Simulation summary

According to rev-vdW-DF2, BCl$_3$ on clean β-Mo$_2$N(001) (associative (non-dissociative) adsorption at 0.69 nm⁻²) (remark: the same calculation in r2SCAN+rVV10 missed its lab check; the surface is metastable, as it has a lower form; at best metastable, as a reacted form is lower in r2SCAN+rVV10) has an adsorbate binding energy E$_b$ (more negative = stronger binding) of -2.29 eV.
According to rev-vdW-DF2, BF$_3$(ads) on Mo(111) (remark: this method missed its lab check) has an adsorption energy ΔE$_{ads}$ (exothermic negative) of -1.17 eV and an E$_{form}$ (ref. HF(g), BH$_3$(g), H$_2$(g)) of -5.32 eV.
At the rev-vdW-DF2//r²SCAN+rVV10 level, AlMe2Cl adsorbed on hydroxylated MgO(111), with 13.1 bridging OH per nm² (associative (non-dissociative) adsorption at 1.09 nm⁻²) (remark: not checked against measurements; counts from the monomer, though the vapour can be largely dimers) shows an adsorbate binding energy E$_b$ (more negative = stronger binding) of -1.85 eV.
At the r²SCAN+rVV10 level, RuO$_4$ over fluorinated β-Ga$_2$O$_3$(010) bearing F at 2.9 nm⁻² in terminal and 8.7 nm⁻² in bridging sites (associative (non-dissociative) adsorption at 0.73 nm⁻²) (remark: not checked against measurements; the surface is metastable, as it has a lower form) shows an adsorbate binding energy E$_b$ (more negative = stronger binding) of -1.19 eV.
According to rev-vdW-DF2//r²SCAN+rVV10, HCl on a β-Si$_3$N$_4$(0001) substrate with NH$_2$ and NH areal densities of 6.0 and 6.0 nm⁻², respectively (associative (non-dissociative) adsorption at 0.67 nm⁻²) (remark: not checked against measurements; at best metastable, as a reacted form is lower in r2SCAN+rVV10) has an adsorbate binding energy E$_b$ (more negative = stronger binding) of -0.13 eV.
At the rev-vdW-DF2 level, cyclic CH(SiI$_3$)CHCHCHCH adsorbed on Si-terminated CoSi$_2$(111) (remark: this method missed its lab check) shows an adsorption energy ΔE$_{ads}$ (exothermic negative) of -1.14 eV and a formation energy relative to HI(g), SiH$_4$(g), CH$_4$(g) and H$_2$(g) of 2.67 eV.
At the vdW-DF2 level, acetylacetone (enol) adsorbed on Ru(0001), with a quarter layer of O in hcp hollows (2×2) (associative (non-dissociative) adsorption at 0.99 nm⁻²) (remark: not checked against measurements) shows an adsorbate binding energy E$_b$ (more negative = stronger binding) of -0.94 eV.
According to RPBE-D3//r²SCAN+rVV10, butane adsorbed on α-cristobalite SiO2(101) with 4.9 single silanols per nm² (associative (non-dissociative) adsorption at 0.61 nm⁻²) (remark: the same calculation in r2SCAN+rVV10 missed its lab check) has an adsorbate binding energy E$_b$ (more negative = stronger binding) of -0.34 eV.
At the rev-vdW-DF2 level, Al(C2H5)3 adsorbed on Al-terminated RuAl(100) precovered with 2.5 acac per nm² (1.61 nm² cell, acac: acetylacetonate) (remark: this method missed its lab check on clean surfaces) shows an adsorption energy ΔE$_{ads}$ (exothermic negative) of -1.17 eV.
According to r²SCAN+rVV10, HCl adsorbed on hydroxylated monoclinic HfO2(-111), with 2.3 terminal OH and 2.3 bridging OH per nm² (coverage 0.76 per nm², intact) (remark: not checked against measurements; at best metastable, as a reacted form is lower in r2SCAN+rVV10) has an adsorbate binding energy E$_b$ (more negative = stronger binding) of -0.61 eV.
According to rev-vdW-DF2//r²SCAN+rVV10, HNMe2 adsorbed on Si(111), with one Cl on each top Si atom (coverage 0.87 per nm², intact) (remark: not checked against measurements) has an adsorbate binding energy E$_b$ (more negative = stronger binding) of -0.24 eV.
At the ωB97M-V//r²SCAN+rVV10 level, HF on F/H-terminated GaN(10-10) (one F atop every surface Ga, one H atop every surface N) (associative (non-dissociative) adsorption at 1.01 nm⁻²) (remark: not checked against measurements) shows an adsorbate binding energy E$_b$ (more negative = stronger binding) of -0.56 eV.
According to ωB97M-V//r²SCAN+rVV10, Si2Cl6 adsorbed on bare bixbyite Y2O3(111) (coverage 0.52 per nm², intact) (remark: not checked against measurements; at best metastable, as a reacted form is lower in r2SCAN+rVV10) has an adsorbate binding energy E$_b$ (more negative = stronger binding) of -2.56 eV.
According to RPBE-D3//r²SCAN+rVV10, NH2 adsorbed on AlN(0001), with NH2 on three in four of the top Al atoms and NH3 on the rest (associative (non-dissociative) adsorption at 1.00 nm⁻²) (remark: not checked against measurements; the slab has an unscreened polarization field) has an adsorbate binding energy E$_b$ (more negative = stronger binding) of -0.24 eV.
According to ωB97M-V//r²SCAN+rVV10, dicobalt hexacarbonyl tert-butylacetylene adsorbed on hydroxylated monoclinic ZrO2(-111), with 4.5 bridging OH per nm² (coverage 0.75 per nm², intact) (remark: not checked against measurements; at best metastable, as a reacted form is lower in r2SCAN+rVV10) has an adsorbate binding energy E$_b$ (more negative = stronger binding) of -1.28 eV.
According to HSE06-D3//r²SCAN+rVV10, Mo(C6H6)2 adsorbed on bare α-MoO3(010) (coverage 0.77 per nm², intact) (remark: not checked against measurements; the program warned about an electronic state; the gap nearly closes, so it's sensitive to the cell and method; at best metastable, as a reacted form is lower in r2SCAN+rVV10) has an adsorbate binding energy E$_b$ (more negative = stronger binding) of -2.01 eV.
According to RPBE-D3//r²SCAN+rVV10, amorphous InGaZnO$_4$ bearing 6.9 OH per nm², with adsorbed W(CO)$_6$ (associative (non-dissociative) adsorption at 0.86 nm⁻²) (remark: not checked against measurements; one small patch, and a learned potential made the glass; the surface is metastable, as it has a lower form) has an adsorbate binding energy E$_b$ (more negative = stronger binding) of -0.74 eV.
At the r²SCAN+rVV10 level, Ru(EtCp)2 adsorbed on bare InP(110) (associative (non-dissociative) adsorption at 0.68 nm⁻²) (remark: this method missed its lab check) shows an adsorbate binding energy E$_b$ (more negative = stronger binding) of -1.02 eV.
At the r²SCAN+rVV10 level, atomic H adsorbed on bare TiN(100) (coverage 0.86 per nm²) (remark: this method missed its lab check) shows an adsorbate binding energy E$_b$ (more negative = stronger binding) of -2.25 eV and an adsorption energy relative to ½ H$_2$ of 0.08 eV.
At the RPBE//rev-vdW-DF2 level, cyclo[CH2CH2CH2CH2CHCH] adsorbed on Ir(111) (remark: the same calculation in rev-vdW-DF2 missed its lab check) shows an adsorption energy ΔE$_{ads}$ (exothermic negative) of 0.11 eV and a formation energy w.r.t. CH$_4$(g) + H$_2$(g) of 6.13 eV.
At the rev-vdW-DF2 level, the SiI$_3$N(CH$_3$)$_2$/TiSi(210) adsorption system (Si-terminated surface, crystal axes chosen so that b < c < a) (remark: this method missed its lab check) shows an adsorption energy ΔE$_{ads}$ (exothermic negative) of -1.37 eV and a formation energy against CH$_4$(g), NH$_3$(g), SiH$_4$(g), HI(g) and H$_2$(g) of -2.03 eV.
At the RPBE-D3//r²SCAN+rVV10 level, tBuNH2 adsorbed on bare anatase TiO2(101) (associative (non-dissociative) adsorption at 0.86 nm⁻²) shows an adsorbate binding energy E$_b$ (more negative = stronger binding) of -1.47 eV.
At the r²SCAN+rVV10//rev-vdW-DF2 level, adsorbed Al(CH$_3$)$_2$Cl on Al/Ni-terminated NiAl(110) (remark: the same calculation in rev-vdW-DF2 missed its lab check) shows an adsorption energy ΔE$_{ads}$ (exothermic negative) of -1.28 eV and a formation energy relative to Al(s), CH$_4$(g), HCl(g) and H$_2$(g) of -1.06 eV.
At the RPBE//rev-vdW-DF2 level, atomic Br adsorbed on N-terminated ε-TaN(10-11) (remark: the same calculation in rev-vdW-DF2 missed its lab check) shows an adsorption energy ΔE$_{ads}$ (exothermic negative) of -3.75 eV and a formation energy w.r.t. HBr(g) + H$_2$(g) of -2.16 eV.